Calculated properties

| crystal | space group | case | method | remark | result |
|---|---|---|---|---|---|
| Ag1 Cs2 Nb1 Se4 | C2/c, No. 15 | Sb_Se, 1 in 16 | PET-OMat-S (machine-learned potential) | - | ΔE_sub 2.32 eV |
| N1 Ti2 Zn1 | P6_3/mmc, No. 194 | Mo_Ti, 1 in 16 | r²SCAN | - | unit-cell edge length a 2.997 Å; c-axis lattice parameter 13.34 Å; mean dopant–neighbour distance over the 3 closest atoms 2.123 Å; relative change in mean atomic volume -0.291 % |
| In2 N1 Ni6 | P4/mmm, No. 123 | neutral V_Ni (13-fold site), 36-atom cell, from the pure elements | MACE-MPA-0 (machine-learned potential) | - | ΔE_f 0.62 eV |
| Al5 Pt1 | I4/mcm, No. 140 | Au_Pt, 1 in 4 | LDA | doubtful: it includes the strain energy of another functional's geometry | ΔE_sub 1.87 eV |
| Ba1 Se2 Te1(001) slab | C2/c, No. 15 | 7.2 Å film | HSE | - | CBM depth below vacuum 3.93 eV |
| Mo1 Rh1 Zr6 | I4/mmm, No. 139 | - | r²SCAN+D3(BJ)-ATM | - | V/N 20.3 A^3/atom |
| Ba1 La1 O1 | P4/nmm, No. 129 | - | r²SCAN | - | unit-cell edge length a 4.207 Å; c-axis lattice parameter 13.67 Å |
| ordered Ga0.5Al0.5Sb | Pca2_1, No. 29 | - | optB88-vdW | doubtful: it includes the strain energy of another functional's geometry | formation energy from the elements -0.10 eV atom⁻¹ |
| Ca1 O4 Sn1 Sr1 | Cmcm, No. 63 | - | WC | doubtful: it includes the strain energy of another functional's geometry | formation energy from the elements -2.45 eV atom⁻¹ |
| Ce1 Co1 Sb2(101) slab | P4/nmm, No. 129 | 11.8 Å film | GGA-PBEsol | - | density of states N(E) averaged over approximately E_F ± 0.2 eV 1.331 states/eV per atom; spin polarization ratio near the Fermi energy 16.72 %; maximum local spin moment 1.040 μB |
| Gd2 O4 Sr1 | Fd-3m, No. 227 | K_Sr, 1 in 4 | r²SCAN | - | total spin magnetic moment of the cell 55 μB; maximum local spin moment 6.732 μB |
| Al5 Co2 Ni1 Ru2 | - | (11-20)-cut slab, about 8 Å thick (on the ordered crystal's own axes), with Ga for the outermost Al | LDA | - | workfunction 5.08 eV |
| Cd2 Hg1 S6 Zn3 | P3m1, No. 156 | - | HSE | - | calculated max. energy gap near E_F 1.887 eV; calculated HOMO-LUMO gap 1.887 eV |
| Al3 Rh2 Ru1 | P4/mmm, No. 123 | neutral Ru_Al (14-fold site), 24-atom cell | r²SCAN | - | density of states N(E) averaged over approximately E_F ± 0.4 eV 0.405 states/eV per atom |
| ordered In0.5Ga0.5As0.25Sb0.75 | Amm2, No. 38 | neutral In_As, 32-atom cell, from the pure elements | MS1 | doubtful: it includes the strain energy of another functional's geometry | ΔE_f 1.27 eV |
| Ge2 Nb1 Ti2 | P4/mbm, No. 127 | - | vdW-DF-cx | - | density of states N(E) averaged over approximately E_F ± 0.4 eV 0.558 states/eV per atom |